Sb3AlNAs3 (Cm), -1.5% biaxial strain in the (001) plane
functional: DFT-r2SCAN
remark: doubtful: it relaxed to a cell whose proportions differ from the given one's by over 8%
cell volume per atom: 25.4 A^3/atom